DFT results

| crystal | space group | system | theory | result |
|---|---|---|---|---|
| Mg2WPd9 | P4/mmm | Al replacing Mg (Al_Mg), 1 out of 8 | HSE06 | N(E) within ~0.4 eV of E_F 0.346 states/eV per atom |
| Ba8AgAs5 | I-4 | - | PBEsol | enthalpy of formation -1.0 eV/atom |